Computed values

[optB88-vdW//r²SCAN+rVV10] TiN(111), with a full layer of O in the places of the next N, and H on one O in three, carrying the product of O-H* + Ru(dmbd)(CO)3 → O-Ru(CO)3(dmbd·H)*, reaction Ru(CO)3(dmbd·H)* + H2 → RuH(CO)3(dmbd·H)* + H* (with that H on an atom that held the fragment), surface cell area 0.93 nm² (remark: not checked against measurements; includes a rearrangement of the surface): activation barrier (from the adsorbed state) = 0.29 eV
[optB88-vdW//r²SCAN+rVV10] bare W(110) slab, reaction W(CO)6 → W(CO)5* + CO* at a full inhibitor layer of aniline (bound by aniline → C6H6N* + ½ H2; 2.7 per nm²), less one molecule per cell,, surface cell area 1.48 nm² (remark: not checked against measurements; from a constrained structure, not a true saddle; the top may be a constrained point on the way into the layer): transition-state energy (relative to the separated reactants) = -0.58 eV, shift of the transition-state energy by the inhibitor (inhibited less uninhibited surface, each at its best site) = 3.66 eV
[r²SCAN+rVV10] amorphous HfO2 with 6.7 OH per 100 Å² of surface, reaction C2H5S2* + H* → ethanedithiol at a full inhibitor layer of 1,2-ethanedithiol (bound by ethanedithiol + OH* → C2H5S2* + H2O; 3.3 per nm²), surface cell area 1.19 nm² (remark: one patch of a glass that a learned potential made): Bader charge of the reacting O atom at the transition state = -1.31 e, Bader charge of the reacting H atom at the transition state = 0.33 e, Bader charge of the reacting S atom at the transition state = -0.46 e
[transition-state theory on r²SCAN+rVV10] bare Cu(100), tricarbonyl(trimethylenemethane)ruthenium adsorbed, 1.01 nm² cell, gas at 10 Pa (remark: the adsorbed molecule has a nearly broken bond): log10 of the equilibrium fractional coverage by the intact molecule, ignoring reactions (250 °C) = 0.0
[transition-state theory on rev-vdW-DF2//r²SCAN+rVV10] bare Ru(0001) slab, bis(ethylcyclopentadienyl)ruthenium adsorbed on a full inhibitor layer of 1,3-diisopropylimidazol-2-ylidene (bound by IiPr → C9H15N2* + ½ H2; 1.9 per nm²), less one molecule per cell,, surface cell area 1.57 nm² (remark: not checked against measurements; with estimated vibrations): Arrhenius activation energy of molecular desorption (250 °C) = 0.75 eV, log10 of the rate constant of molecular desorption in s⁻¹ (150 °C) = 9.5, log10 of the rate constant of molecular desorption in s⁻¹ (250 °C) = 11.3, log10 of the rate constant of molecular desorption in s⁻¹ (350 °C) = 12.4
[rev-vdW-DF2//r²SCAN+rVV10] amorphous SiO2 with 4.1 OH per 100 Å² of surface, reaction O-H* + Ru(tmm)(CO)3 → O-Ru(CO)3(tmm·H)* (Ru(tmm)(CO)3 = tricarbonyl(trimethylenemethane)ruthenium) at a full inhibitor layer of octylphosphonic acid (bound by OctPO3H2 + OH* → PC8H18O3* + H2O; 4.1 per nm²), less one molecule per cell,, surface cell area 1.45 nm² (remark: not checked against measurements; an unconfirmed saddle; one patch of a glass that a learned potential made; the reference layer relaxed to a lower form; the slab has a lower form): transition-state energy (relative to the separated reactants) = 1.61 eV, activation barrier (from the adsorbed state) = 2.13 eV, shift of the transition-state energy by the inhibitor (inhibited less uninhibited surface, each at its best site) = 1.38 eV
[rev-vdW-DF2//r²SCAN+rVV10] amorphous Al2O3 with 7.2 OH per 100 Å² of surface, reaction O-H* + MoO2(acac)2 → O-MoO2(acac)* + Hacac (MoO2(acac)2 = bis(acetylacetonato)dioxomolybdenum) at a full inhibitor layer of bis(dimethylamino)dimethylsilane (bound by SiMe2(NMe2)2 + H* → SiC4H12N* + C2H7N; 1.8 per nm²), less one molecule per cell,, surface cell area 1.11 nm² (remark: not checked against measurements; one patch of a glass that a learned potential made; the slab has a lower form): reaction energy (from the separated reactants to the adsorbed products) = -1.48 eV, reaction energy (from the separated reactants to the separated products) = -0.75 eV